DFT results

We ran r²SCAN on MoWTa2P4 (space group Amm2, no. 38) and found that its atomic volume is 15.1 Å^3/atom.
We ran GGA-PBEsol on Fe2SrP2 (space group I4/mmm, no. 139) and found that its atomic volume is 15.8 Å^3/atom.